DFT results

DFT (LDA) predicts that ZrTi3Co4Si4 (I4mm) (remark: doubtful: it includes the strain energy of another functional's geometry) has a ZrCoSi–TiCoSi mixing energy (P4/nmm endmembers as reference) of 18.94 meV per atom.
DSH gives Ag2HgGeS4 (I-42m) (-2% biaxial strain in the (001) plane) a calculated band-gap energy of 1.70 eV.
rVV10 gives ordered W₀.₂₅Mo₀.₇₅S₂ (#187) a wavenumber of the lowest-lying optical phonon at the Brillouin zone centre (negative if imaginary) of 18.48 1/cm.
DFT-PBEsol predicts that Sc₃FeO (#221) has a near-Fermi-level density of states (DOS, window half-width ≈ 0.2 eV) of 1.123 states/eV per atom, a spin polarization ratio near the Fermi energy of 19.69 %, a G_H of 51.03 GPa, a Hill Young's modulus E_H of 132.2 GPa, an elastic tensor component C11 of 154.7 GPa and an elastic tensor component C12 of 83.80 GPa.
DFT-PBEsol predicts that ordered Ge₀.₂₅Sn₀.₇₅ (#122) has a volume per atom of 31.6 Å³/atom.
rVV10 predicts that ordered Zr₀.₂₅Ti₀.₇₅Se₂ (#166) has an elastic tensor component C33 of 40.17 GPa, an elastic tensor component C44 of 2.92 GPa and a ν_H of 0.325.
r2SCAN-L gives rhombohedral molybdenum diboride a near-Fermi-level density of states (DOS, window half-width ≈ 0.2 eV) of 0.326 states/eV per atom.
evGW0@PBEsol predicts that Sc₃InAl₂N₆ (#156) has a calculated smallest direct gap of 2.567 eV.